{"compound": "ZnSiN2", "space_group": "R-3m", "system": "+1.6% uniaxial strain along [0001]", "method": "PBEsol+D3(BJ)", "effective mass of electrons [m_0]": 0.45}
{"compound": "Sr2AuAs", "space_group": "R3m", "method": "HSE06", "effective mass of electrons [m_0]": 0.41}
{"compound": "CdSeTe4Zn4", "space_group": "R3m, No. 160", "method": "r²SCAN+D4", "effective mass of electrons [m_0]": 0.13}
{"compound": "Cl4GeNa2", "space_group": "Cmmm, No. 65", "method": "r2SCAN", "remark": "doubtful", "effective mass of electrons [m_0]": 0.73}